- amorphous SiO₂ with 4.1×10¹⁴ OH/cm², trimethylaluminium adsorbed on a full inhibitor layer of acetic acid (bound by AcOH + OH* → C2H3O2* + H2O; 3.4 per nm²), less one molecule per cell,, A = 1.45 nm² per cell: ωB97M-V//r²SCAN+rVV10 (remark: not checked against measurements; one patch of a glass that a learned potential made; the slab has a lower form) adsorption energy for molecular (undissociated) adsorption, negative if favourable -1.11 eV
- amorphous Al₂O₃ with 7.2×10¹⁴ OH/cm², Mo(CO)6 adsorbed on a full inhibitor layer of pyridine (bound by pyridine → pyridine*; 0.9 per nm²), A = 1.11 nm² per cell: HSE06-D3(BJ)//r²SCAN+rVV10 (remark: not checked against measurements; one patch of a glass that a learned potential made; the slab has a lower form) adsorption energy for molecular (undissociated) adsorption, negative if favourable -0.99 eV
- pristine (100) surface of TiN, bis(cyclopentadienyl)ruthenium adsorbed on a full inhibitor layer of ethanol (bound by EtOH → C2H5O* + ½ H2; 6.7 per nm²), less one molecule per cell,, A = 1.78 nm² per cell: rev-vdW-DF2//r²SCAN+rVV10 (remark: not checked against measurements; its electronic state is in doubt) adsorption energy for molecular (undissociated) adsorption, negative if favourable -0.61 eV
- Ru (0001), bare, (cyclopentadienyl)tris(dimethylamido)hafnium adsorbed on a full inhibitor layer of thiophene (bound by thiophene → C4H4S*; 2.5 per nm²), A = 1.57 nm² per cell: r²SCAN+rVV10 (remark: not checked against measurements) adsorption energy for molecular (undissociated) adsorption, negative if favourable -1.00 eV
- a-Si₃N₄ surface bearing 4.3 NH₂ groups and 4.3 NH groups per nm², (cyclopentadienyl)tris(dimethylamido)hafnium adsorbed on a full inhibitor layer of butyltrihydroxysilane (bound by Si(nBu)(OH)3 + NH2* → SiC4H11O3* + NH3; 3.4 per nm²), less one molecule per cell,, A = 1.16 nm² per cell: optB88-vdW//r²SCAN+rVV10 (remark: not checked against measurements; one patch of a glass that a learned potential made; the reference layer relaxed to a lower form; the slab has a lower form) adsorption energy for molecular (undissociated) adsorption, negative if favourable -1.55 eV
- hydroxylated monoclinic ZrO₂ (1̄11) surface with a bridging OH density of 4.5 nm⁻², tetrakis(dimethylamido)hafnium adsorbed on a full inhibitor layer of butanethiol (bound by BuSH + OH* → C4H9S* + H2O; 3.0 per nm²), A = 1.33 nm² per cell: optB88-vdW//r²SCAN+rVV10 (remark: not checked against measurements) adsorption energy for molecular (undissociated) adsorption, negative if favourable -1.28 eV
- Mo (110), bare, MoOCl4 adsorbed on a full inhibitor layer of acetic acid (bound by AcOH → C2H3O* + O* + ½ H2; 3.9 per nm²), less one molecule per cell,, A = 1.54 nm² per cell: rev-vdW-DF2//r²SCAN+rVV10 (remark: not checked against measurements) adsorption energy for molecular (undissociated) adsorption, negative if favourable -3.05 eV
- Cu (100), bare, aniline adsorbed, A = 1.01 nm² per cell: rev-vdW-DF2//r²SCAN+rVV10 (remark: this method missed its lab check on desorption) adsorption energy for molecular (undissociated) adsorption, negative if favourable -0.93 eV
- hydroxylated monoclinic HfO2(-111), with 2.3 terminal OH and 2.3 bridging OH per nm², MoO2Cl2 adsorbed, 1.31 nm² cell: HSE06-D3(BJ)//r²SCAN+rVV10 (remark: not checked against measurements) adsorption energy for molecular (undissociated) adsorption, negative if favourable -2.44 eV
- W (110), bare, MoCl5 adsorbed on a full inhibitor layer of C6H6 (bound by C6H6 → C6H5* + ½ H2; 2.7 per nm²), A = 1.48 nm² per cell: r²SCAN+rVV10 (remark: not checked against measurements; it binds more strongly between the inhibitors; the adsorbed precursor is ionized, so this holds only at about one per cell) adsorption energy for molecular (undissociated) adsorption, negative if favourable -1.83 eV
- amorphous TiO₂ with 4.1×10¹⁴ OH/cm², (cyclopentadienyl)trimethoxohafnium adsorbed, A = 1.46 nm² per cell: ωB97M-V//r²SCAN+rVV10 (remark: not checked against measurements; one patch of a glass that a learned potential made) adsorption energy for molecular (undissociated) adsorption, negative if favourable -2.40 eV
- bare Co(0001), bis(ethylcyclopentadienyl)ruthenium adsorbed on a full inhibitor layer of butanethiol (bound by BuSH → C4H9S* + ½ H2; 6.1 per nm²), 1.47 nm² cell: rev-vdW-DF2//r²SCAN+rVV10 (remark: not checked against measurements) adsorption energy for molecular (undissociated) adsorption, negative if favourable -0.45 eV
- pristine (110) surface of NiAl, Mo(CO)6 adsorbed, A = 0.92 nm² per cell: rev-vdW-DF2//r²SCAN+rVV10 (remark: not checked against measurements) adsorption energy for molecular (undissociated) adsorption, negative if favourable -0.49 eV
- amorphous Ta₂O₅ with 4.7×10¹⁴ OH/cm², (ethylcyclopentadienyl)(pyrrolyl)ruthenium adsorbed, A = 1.27 nm² per cell: HSE06-D3(BJ)//r²SCAN+rVV10 (remark: not checked against measurements; one patch of a glass that a learned potential made; the slab has a lower form) adsorption energy for molecular (undissociated) adsorption, negative if favourable -2.18 eV